{"compound": "glassy Sc2O3-Al2O3-SiO2 (22 mol% Al2O3 and 12.2 mol% Sc2O3, balance SiO2)", "method": "r2SCAN+rVV10", "remark": "a learned potential made the glass; this method failed its lab check; its conductivities tend to be low", "harmonic (Allen-Feldman) thermal conductivity at 600 K [W m-1 K-1]": 1.15}
{"compound": "glassy CaO-Al2O3-BaO-Y2O3-B2O3-MgO (27.3 mol% Al2O3, 9.2 mol% BaO, 6.2 mol% MgO, 4.8 mol% B2O3 and 2.2 mol% Y2O3, balance CaO)", "method": "r2SCAN+rVV10", "remark": "a learned potential made the glass; this method failed its lab check; its conductivities tend to be low", "harmonic (Allen-Feldman) thermal conductivity at 600 K [W m-1 K-1]": 1.02}
{"compound": "glassy Si9H (ρ = 2.382 g/cm³)", "method": "r2SCAN+rVV10", "remark": "a learned potential made the glass; this method failed its lab check; its conductivities tend to be low", "harmonic (Allen-Feldman) thermal conductivity at 600 K [W m-1 K-1]": 0.768}
{"compound": "amorphous Sb36Te42Se22", "method": "r2SCAN+rVV10", "remark": "a learned potential made the glass; this method failed its lab check; its conductivities tend to be low", "harmonic (Allen-Feldman) thermal conductivity at 100 K [W m-1 K-1]": 0.151, "harmonic (Allen-Feldman) thermal conductivity at 150 K [W m-1 K-1]": 0.159, "harmonic (Allen-Feldman) thermal conductivity at 200 K [W m-1 K-1]": 0.162, "harmonic (Allen-Feldman) thermal conductivity at 250 K [W m-1 K-1]": 0.163, "harmonic (Allen-Feldman) thermal conductivity at 400 K [W m-1 K-1]": 0.165, "harmonic (Allen-Feldman) thermal conductivity at 500 K [W m-1 K-1]": 0.165}
{"compound": "amorphous As35Ge23Ag5Se37", "method": "r2SCAN+rVV10", "remark": "a learned potential made the glass; this method failed its lab check; its conductivities tend to be low", "harmonic (Allen-Feldman) thermal conductivity at 100 K [W m-1 K-1]": 0.161, "harmonic (Allen-Feldman) thermal conductivity at 150 K [W m-1 K-1]": 0.172, "harmonic (Allen-Feldman) thermal conductivity at 200 K [W m-1 K-1]": 0.177, "harmonic (Allen-Feldman) thermal conductivity at 250 K [W m-1 K-1]": 0.179, "harmonic (Allen-Feldman) thermal conductivity at 400 K [W m-1 K-1]": 0.182, "harmonic (Allen-Feldman) thermal conductivity at 500 K [W m-1 K-1]": 0.183}
{"compound": "glassy Si0.61Mg0.39Ox", "method": "r2SCAN+rVV10", "remark": "a learned potential made the glass; this method failed its lab check; its conductivities tend to be low", "harmonic (Allen-Feldman) thermal conductivity at 100 K [W m-1 K-1]": 0.485, "harmonic (Allen-Feldman) thermal conductivity at 150 K [W m-1 K-1]": 0.695, "harmonic (Allen-Feldman) thermal conductivity at 200 K [W m-1 K-1]": 0.840, "harmonic (Allen-Feldman) thermal conductivity at 250 K [W m-1 K-1]": 0.941, "harmonic (Allen-Feldman) thermal conductivity at 400 K [W m-1 K-1]": 1.11, "harmonic (Allen-Feldman) thermal conductivity at 500 K [W m-1 K-1]": 1.17}
{"compound": "glassy La0.6Ti0.35Si0.05Ox", "method": "r2SCAN+rVV10", "remark": "a learned potential made the glass; this method failed its lab check; its conductivities tend to be low", "harmonic (Allen-Feldman) thermal conductivity at 100 K [W m-1 K-1]": 0.408, "harmonic (Allen-Feldman) thermal conductivity at 150 K [W m-1 K-1]": 0.549, "harmonic (Allen-Feldman) thermal conductivity at 200 K [W m-1 K-1]": 0.649, "harmonic (Allen-Feldman) thermal conductivity at 250 K [W m-1 K-1]": 0.719, "harmonic (Allen-Feldman) thermal conductivity at 400 K [W m-1 K-1]": 0.828, "harmonic (Allen-Feldman) thermal conductivity at 500 K [W m-1 K-1]": 0.861}
{"compound": "amorphous Ta61Bi39 oxide", "method": "r2SCAN+rVV10", "remark": "a learned potential made the glass; this method failed its lab check; its conductivities tend to be low", "harmonic (Allen-Feldman) thermal conductivity at 600 K [W m-1 K-1]": 0.710}
{"compound": "glassy zinc indium oxide (Zn0.62In0.38O1.19)", "method": "r2SCAN+rVV10", "remark": "a learned potential made the glass; this method failed its lab check; its conductivities tend to be low", "harmonic (Allen-Feldman) thermal conductivity at 100 K [W m-1 K-1]": 0.459, "harmonic (Allen-Feldman) thermal conductivity at 150 K [W m-1 K-1]": 0.587, "harmonic (Allen-Feldman) thermal conductivity at 200 K [W m-1 K-1]": 0.672, "harmonic (Allen-Feldman) thermal conductivity at 250 K [W m-1 K-1]": 0.729, "harmonic (Allen-Feldman) thermal conductivity at 400 K [W m-1 K-1]": 0.814, "harmonic (Allen-Feldman) thermal conductivity at 500 K [W m-1 K-1]": 0.839}
{"compound": "amorphous Si78C13N9 at 2.483 g/cm³", "method": "r2SCAN+rVV10", "remark": "a learned potential made the glass; this method failed its lab check; its conductivities tend to be low", "harmonic (Allen-Feldman) thermal conductivity at 100 K [W m-1 K-1]": 0.417, "harmonic (Allen-Feldman) thermal conductivity at 150 K [W m-1 K-1]": 0.578, "harmonic (Allen-Feldman) thermal conductivity at 200 K [W m-1 K-1]": 0.674, "harmonic (Allen-Feldman) thermal conductivity at 250 K [W m-1 K-1]": 0.733, "harmonic (Allen-Feldman) thermal conductivity at 400 K [W m-1 K-1]": 0.813, "harmonic (Allen-Feldman) thermal conductivity at 500 K [W m-1 K-1]": 0.835}
{"compound": "glassy Sn0.29In0.28Zr0.25Ga0.18Ox", "method": "r2SCAN+rVV10", "remark": "a learned potential made the glass; this method failed its lab check; its conductivities tend to be low", "harmonic (Allen-Feldman) thermal conductivity at 100 K [W m-1 K-1]": 0.453, "harmonic (Allen-Feldman) thermal conductivity at 150 K [W m-1 K-1]": 0.618, "harmonic (Allen-Feldman) thermal conductivity at 200 K [W m-1 K-1]": 0.735, "harmonic (Allen-Feldman) thermal conductivity at 250 K [W m-1 K-1]": 0.817, "harmonic (Allen-Feldman) thermal conductivity at 400 K [W m-1 K-1]": 0.945, "harmonic (Allen-Feldman) thermal conductivity at 500 K [W m-1 K-1]": 0.984}
{"compound": "glassy Hf0.67Al0.22Ti0.11Ox", "method": "r2SCAN+rVV10", "remark": "a learned potential made the glass; this method failed its lab check; its conductivities tend to be low", "harmonic (Allen-Feldman) thermal conductivity at 600 K [W m-1 K-1]": 1.05}